DFT results

With PBEsol, we obtain for Ba₄As₃ (space group I4̄3d, no. 220) a density of 5.347 g/cm³, a mean distance to the nearest neighbour of 3.283 Å, a lattice constant a of 9.870 Å and a mean distance from the As site to its 8 nearest neighbours of 3.421 Å. With PBE, we obtain for IrPtSi₂ (space group Pmm2, no. 25) a density of 12.88 g/cm³, a mean distance to the nearest neighbour of 2.448 Å, a lattice constant a of 3.067 Å, a lattice constant b of 3.642 Å, a lattice constant c of 15.36 Å and a mean distance from the Pt site to its 12 nearest neighbours of 2.784 Å.